Compound	System	Theory	Remark	Result
elementary step Si2H6_ad → 2 SiH3_ad on Mo(321) with a Cl precoverage of 7.2 × 10¹⁴ atoms/cm²	1.11 nm² surface supercell	r2SCAN+rVV10//rev-vdW-DF2	not checked against measurements; the layer rearranges into a higher form than its reference, and a lower one may exist; an adsorbed state may be short-lived; it may split as it lands	reaction energy relative to isolated adsorbed species, without coadsorbate interactions -3.03 eV
the reaction SiBrCH3* → CH3* + SiBr* on Si-terminated Mo5Si3(110)	-	r2SCAN+rVV10//rev-vdW-DF2	not checked against measurements	reaction energy relative to isolated adsorbed species, without coadsorbate interactions 0.27 eV
CH2N* → HCN* + H*, Al/Cu-terminated η2-CuAl(001), axes b < c < a	-	optB88-vdW//rev-vdW-DF2	not checked against measurements	reaction energy relative to isolated adsorbed species, without coadsorbate interactions 0.51 eV
otherwise bare GaAs(110)	reaction C2H5* + H* → C2H6(g) (recombinative desorption) at two bonded surface atoms (Ga-C2H5 and As-H), surface cell area 1.35 nm²	RPBE//r2SCAN+rVV10	not checked against measurements	reaction energy with products at infinite separation -0.77 eV; reaction energy to the adsorbed products, before desorption -0.58 eV; energy required to desorb the gaseous product -0.19 eV
Si3H8* + F* → SiH3SiH2SiH2* + HF* step on Si-terminated MoSi2(112) (tetragonal phase) at 14.5 nm⁻² F precoverage	1.24 nm² surface supercell	optB88-vdW//rev-vdW-DF2	not checked against measurements; the surface itself rearranges; the layer rearranges into a lower form than its reference; an adsorbed state may be short-lived; the layer rearranges into a higher form than its reference, and a lower one may exist; the layer has a lower arrangement that the search missed; may include a further rebuilding of the surface	reaction energy relative to isolated adsorbed species, without coadsorbate interactions 1.30 eV
dimer-reconstructed Si(100)-(2×1) surface with each dimer atom capped by one F	etch step (*Si)GeF3 → *SiF + GeF2(g) (GeF2 leaving; once the site has reacted with 2 F2; Ge in place of the reacting Si atom), surface unit cell of 1.18 nm²	ωB97M-V//r2SCAN+rVV10 with a CCSD(T) cluster correction	r2SCAN+rVV10 missed its lab check on desorption	ΔE_rxn (to separated products) 0.48 eV
surface reaction N2H4* → NH2NH* + H* over Rh(111) at a Me-amd coverage of 2.5 per nm²	1.57 nm² cell, Me-amd: N,N'-dimethylacetamidinate	optB88-vdW//rev-vdW-DF2	not checked against measurements	reaction energy relative to isolated adsorbed species, without coadsorbate interactions -0.27 eV
H-containing amorphous SiBCN (8 at.% H, simulated as Si28B24N54C8H10)	reaction B-N + CH3OH → B-OCH3 + H-N of one molecule with one B-N bond, attack on B bonded to 2 N and 1 C at one representative 1.43 Å bond, displacing N bonded to 2 B and 1 Si at 107° and 120° to the breaking bond	r2SCAN on r2SCAN+rVV10 geometries	the same calculation in r2SCAN+rVV10 missed its lab check on reaction energies; the glass is a bond-switching model; other bonds change too; this glass's gap and easiest reactions may be those of defects; the attacked bond doesn't fully break	ΔE_rxn (vs. free molecule + empty glass, negative = favourable) 0.17 eV
otherwise uncovered germanium (001) surface with 2×1 periodicity	reaction Al(CH3)2* → AlCH3* + CH3* (decomposition of an adsorbed fragment; the group's CH3 moves to a surface Ge atom that is three or more bonds from its site, and its Al atom bonds to a surface Ge atom that is bonded to its site) at neighbouring atoms of two dimers in one row (Ge-Al(CH3)2 and Ge-CH3), surface cell area 2.56 nm²	HSE06-D3(BJ)//r2SCAN+rVV10	not checked against measurements; the initial surface has a lower form; the surface rearranged as it relaxed	reaction energy for forming the product at the most favourable site found -0.52 eV
bare Al(111)	reaction TiCl3* → TiCl2* + Cl* (further dissociation; following TiCl4 → TiCl3* + Cl*; the grafted Ti is bonded to three Al of the surface), 1.10 nm² cell	RPBE//r2SCAN+rVV10	not checked against measurements	reaction energy (negative = exothermic) 0.40 eV
splitting of chemisorbed AlH2Cl into adsorbed AlHCl and a hydrogen adatom on Al-terminated Ni2Al3(10-11)	-	r2SCAN+rVV10//rev-vdW-DF2	this method puts whole depositions too far uphill	reaction energy relative to isolated adsorbed species, without coadsorbate interactions -0.03 eV
the reaction Hf(NH3)I3* → HfI3* + NH3* on Hf/N-terminated HfN(100)	-	RPBE//rev-vdW-DF2	this method puts whole depositions too far uphill	reaction energy relative to isolated adsorbed species, without coadsorbate interactions 0.07 eV
breakdown of CH3OH* into CH3* and OH* on an Ru(0001) surface carrying a preadsorbed O layer of 5.9 atoms per nm²	1.02 nm² surface supercell	RPBE//rev-vdW-DF2	not checked against measurements	reaction energy relative to isolated adsorbed species, without coadsorbate interactions 0.33 eV
adsorbed cyclo[C(CH3)(SiI3)CHCHCHCH] → adsorbed methylcyclopentadienyl + adsorbed SiI3 on ZrSi2(021), Si-terminated, axes c < a < b	-	rev-vdW-DF2	not checked against measurements	reaction energy relative to isolated adsorbed species, without coadsorbate interactions -1.31 eV
H loss from adsorbed NH3 to give NH2* and H* on the Al/Co termination of CoAl(110) after preadsorption of 6.6 AlCl/nm²	0.91 nm² surface supercell	r2SCAN+rVV10//rev-vdW-DF2	not checked against measurements; the slab's lower magnetic state isn't used	reaction energy relative to isolated adsorbed species, without coadsorbate interactions -0.25 eV
the reaction CH3CC* → CH2CC* + H* on Al-terminated D023-ZrAl3(110)	-	RPBE//rev-vdW-DF2	not checked against measurements	reaction energy relative to isolated adsorbed species, without coadsorbate interactions 0.12 eV
the reaction iPr-amd* → CH3CH(CH3)NCCH3* + CH3CH(CH3)N* on Al/Cu-terminated θ-CuAl2(101)	iPr-amd: N,N'-diisopropylacetamidinate	RPBE//rev-vdW-DF2	not checked against measurements	reaction energy relative to isolated adsorbed species, without coadsorbate interactions -0.49 eV
splitting of surface-bound SiH2Cl2 into adsorbed SiH2Cl and one chlorine adatom on the silicon-terminated (111) face of NiSi2 precovered with 15.6 nickel atoms per square nanometer	1.15 nm² surface supercell	rev-vdW-DF2	not checked against measurements; an adsorbed state may be short-lived; it may split as it lands	reaction energy relative to isolated adsorbed species, without coadsorbate interactions -0.14 eV
the reaction Mo((CH3)3CN)2(HN(CH3)2)(NH)* → Mo((CH3)3CN)2(NH)* + HN(CH3)2* on Mo/N-terminated β-Mo2N(001)	-	rev-vdW-DF2	this method puts whole depositions too far uphill	reaction energy relative to isolated adsorbed species, without coadsorbate interactions -0.81 eV
organosilicate glass (SiCOH) with one methyl group to each Si (modelled as Si22C22O33H66)	reaction Si-CH3 + CH3OH → Si-OCH3 + CH4 of one molecule with one Si-CH3 bond, lowest found in a search over such bonds	r2SCAN on r2SCAN+rVV10 geometries	the same calculation in r2SCAN+rVV10 missed its lab check on reaction energies; the glass is a bond-switching model	energy change on reaction (starting from the free gas and the empty glass, by-product lost to the gas phase, negative if energetically favoured) -1.32 eV
splitting of chemisorbed AlFI into adsorbed AlF and an iodine adatom on Al-terminated NiAl(100)	-	RPBE//rev-vdW-DF2	this method puts whole depositions too far uphill	reaction energy relative to isolated adsorbed species, without coadsorbate interactions -0.71 eV
Al(CH3CH(CH2)CH3)F2* decomposition to Al(CH3CH(CH2)CH3)F* + F* over the Al/Ru-terminated (110) surface of RuAl	-	optB88-vdW//rev-vdW-DF2	this method puts whole depositions too far uphill	reaction energy relative to isolated adsorbed species, without coadsorbate interactions 0.57 eV
Si2H6* → SiH3SiH2* + H* on Si-terminated HfSi(210) (b < c < a)	-	optB88-vdW//rev-vdW-DF2	not checked against measurements; an adsorbate has partly split	reaction energy relative to isolated adsorbed species, without coadsorbate interactions -0.16 eV
chlorinated α-Al2O3(0001), with 5.1 terminal Cl and 5.1 bridging OH per nm²	reaction O-H* + BCl3 → O-BCl2* + HCl (first ligand exchange), 1.37 nm² cell	HSE06-D3(BJ)//r2SCAN+rVV10	not checked against measurements; other bonds change too	energy of the separated products relative to the separated reactants 0.85 eV; energy of the adsorbed products relative to the separated reactants, prior to desorption 0.69 eV; ΔE_des (gaseous product) 0.16 eV